Calculated properties

tungstenite (WS₂) (P6₃/mmc) by r2SCAN+rVV10 => incompressibility 60 GPa; vs experiment: bulk modulus = 61 GPa